crystal & space group & system & functional & remark & result & experimental value \\
\hline
ordered Hf$_{0.5}$Zr$_{0.5}$O$_2$ & P2$_1$ & - & PBE0@PBE & - & computed lowest direct bandgap 6.448 eV & - \\
RbInTe2 & I4/mcm & (101) surface, 5.6 Å film & DFT-r2SCAN & - & surface energy σ 0.15 J m⁻² & - \\
CdHgZnTe3 & Imm2 & (100) surface, 4.5 Å film & HSE06@PBE & - & computed lowest direct bandgap 2.325 eV & - \\
NiAs & - & (10-10)-oriented film, approximately 9 Å thick, with P on the outermost As sites & DFT-PBEsol & - & average nearest-neighbour interatomic distance 2.338 Å; out-of-plane distance between the outermost atoms 7.662 Å; separation between a replacement atom and the closest atom in the rest of the thin film 2.301 Å & - \\
WMo$_2$Si$_6$ & C222 & neutral vacancy on the Si sublattice (next to 2 Mo, 5 Si and 3 W), 36-atom simulation cell, with respect to the elemental phases & PET-OMAD-S (machine-learned potential) & - & formation enthalpy 1.04 eV & - \\
FeNiB$_2$ & I-4m2 & - & DFT (LDA) & - & average DOS within approximately ±0.4 eV of the Fermi level 0.557 states/eV per atom; spin polarization P close to the Fermi level -40.66 %; largest single-site spin moment (m$_{max}$) 1.075 Bohr magnetons & - \\
TiNiGe(010) slab & Pnma & d$_{slab}$ = 5.6 Å & DFT-PBEsol & - & surface energy σ 2.46 J m⁻² & - \\
TaWO$_4$(100) slab & Cmmm & d$_{slab}$ = 10.5 Å & DFT-PBE & - & workfunction 4.03 eV & - \\
LaZnPO & Pmmn & neutral O self-interstitial, biaxially strained by +0.5% in the (100) plane (ordered-cell indices), supercell of 32 atoms & DFT-r2SCAN & - & computed largest gap near E$_F$ 0.833 eV; computed gap between the highest occupied and lowest unoccupied levels 0.833 eV & undoped LaZnPO (P4/nmm): band gap 1.5 eV (approximate) \\
CoPd & Fd-3m & - & DFT-PBE & - & unit-cell parameter a 7.544 Å; density 10.23 g/cc; average nearest-neighbour interatomic distance 2.667 Å; shortest interatomic distance d$_{min}$ 2.667 Å & - \\
Ta$_2$WPtSi$_4$ & Pm & - & DFT-PBE & - & atomic volume 15.2 Å^3/atom & - \\
RhIrO4 & Cmmm & V substituting for Rh, 1 in 4 & DFT-PBE & - & average DOS within approximately ±0.4 eV of the Fermi level 0.473 states/eV per atom; spin polarization P close to the Fermi level 9.20 %; total magnetization of the cell 0.506 Bohr magnetons; largest single-site spin moment (m$_{max}$) 0.834 Bohr magnetons & - \\
iridarsenite (IrAs$_2$) & - & (001) face, d$_{slab}$ = 5.7 Å & DFT-PBEsol & - & average nearest-neighbour interatomic distance 2.366 Å; slab thickness between the outermost nuclei 3.491 Å; shortest interatomic distance d$_{min}$ 2.340 Å & - \\
Al$_2$CO & R3m & - & DFT-PBE & - & atomic volume 11.6 Å^3/atom & - \\
Ru2Al3 & - & (001) film, about 7 Å thick, with Ge for the outermost Al & DFT-PBE & doubtful & average DOS within approximately ±0.2 eV of the Fermi level 0.530 states/eV per atom & - \\
BiSbTe$_3$ & R3m & freestanding sheet, 3L & CHGNet 0.3.0+D3(BJ) (machine-learned potential) & - & cleaving energy 0.38 J m⁻² & - \\
SnGeSeTe(11-20) slab & R3m & d$_{slab}$ = 6.3 Å & r2SCAN+SOC & doubtful: it includes the strain energy of another functional's geometry & surface energy σ 0.34 J m⁻² & - \\
C & Fd-3m & (110) surface, 8.8 Å film, hydrogen-capped & DFT-HSE06 & - & computed electronic band gap 2.83 eV & bulk C (diamond, Fd-3m): band gap 5.4 eV (0 K) \\
TiW(100) slab & Cmmm & d$_{slab}$ = 9.4 Å & DFT-PBEsol & - & workfunction 3.90 eV & - \\
TiAg(100) slab & P4/nmm & d$_{slab}$ = 4.3 Å & optB86b-vdW & doubtful: it includes the strain energy of another functional's geometry & surface energy σ 1.91 J m⁻² & - \\
hexagonal-diamond Ge(10-10) slab & - & 6.9 Å thick hydrogen-passivated film & DFT-PBEsol & - & electron affinity 3.57 eV & - \\
HfPtSi & Pnma & - & SevenNet-l3i5 (machine-learned potential) & - & E$_{form}$ -1.11 eV atom⁻¹ & - \\
SnGe$_2$Si$_3$N$_8$ & Pm & neutral vacancy on the N sublattice (site 8 of 8), 28-site supercell & DFT-r2SCAN & doubtful & total magnetization of the cell 0.500 Bohr magnetons; largest single-site spin moment (m$_{max}$) 0.057 Bohr magnetons & - \\
NiBr2 & R-3m & - & HSE03 & - & magnetic moment 0.67 μB per atom & - \\
ordered NiGe$_{0.5}$Si$_{0.5}$(001) slab & P2$_1$ & d$_{slab}$ = 13.8 Å & r2SCAN+rVV10 & - & average DOS within approximately ±0.2 eV of the Fermi level 0.405 states/eV per atom & - \\
MgCdZnTe$_3$ & P3m1 & - & PBE+D3 & - & orientationally averaged effective hole mass (harmonic average) 0.235 m0 & - \\
Fe$_2$Co$_3$Ni$_3$ & P-4m2 & - & PET-OMat-S (machine-learned potential) & - & G$_{Hill}$ 87.06 GPa; VRH Young's modulus 224.1 GPa; elastic stiffness c11 235.6 GPa; elastic stiffness c12 135.6 GPa; elastic stiffness c13 149.3 GPa; elastic stiffness c33 237.7 GPa & - \\
WMoO6 & Pm & sheet, 2 layers & rev-vdW-DF2 & doubtful & electron affinity 7.21 eV & - \\
Cr$_2$Si$_2$Te$_5$S & - & freestanding sheet & WC & doubtful & electron affinity 4.61 eV & - \\
WMoS2Se2 & Pm & - & DFT (LDA) & - & orientationally averaged effective hole mass (harmonic average) 0.820 m0 & - \\
ordered Mg$_{0.6}$Zn$_{0.4}$O & C2/m & - & DFT-PBEsol & - & unit-cell parameter a 9.941 Å; lattice parameter b 2.998 Å; lattice parameter c 7.328 Å; density 4.957 g/cc; average nearest-neighbour interatomic distance 2.106 Å; lattice angle β of the conventional cell 119.5 ° & - \\
Ni2Zn2SbAs & P4mm & neutral Sb vacancy, 24-atom cell & DFT (LDA) & - & average DOS within approximately ±0.4 eV of the Fermi level 0.478 states/eV per atom & - \\